DFT results

orthorhombic AlGa2AsSb2 (Imm2) by DFT-PBE (remark: without LO-TO splitting) => top zone-centre optical mode 328 cm⁻¹
rhombohedral YTlS2 (R-3m) by SevenNet-0 (machine-learned potential) => V/N 26.7 Å3/atom